Computed values

Q: What does r2SCAN give for Zr6PtSb2 [P-62m]?
A: The shear modulus is 65 GPa and the Young's modulus is 166 GPa.

Q: What does r2SCAN give for Hf3InN [Cmcm]?
A: The shear modulus is 84 GPa and the Young's modulus is 212 GPa.

Task: estimate the r2SCAN result for YMn6Sn6 [P6/mmm].
Answer: shear modulus 48 GPa and Young's modulus 113 GPa

Task: estimate the r2SCAN result for Fe5Ni4 [I4/mmm].
Answer: shear modulus 72 GPa and Young's modulus 193 GPa

Task: estimate the r2SCAN result for Ti2VPd [P4/mmm].
Answer: shear modulus 54 GPa and Young's modulus 143 GPa

Q: What does r2SCAN give for SrMnO2 [P2/c]?
A: The shear modulus is 43 GPa and the Young's modulus is 111 GPa.

Q: What does r2SCAN give for antiperovskite Ti3InC?
A: The shear modulus is 99 GPa and the Young's modulus is 245 GPa.

Q: What does r2SCAN give for ScFe2Si2 [Pbcm]?
A: The shear modulus is 114 GPa and the Young's modulus is 272 GPa.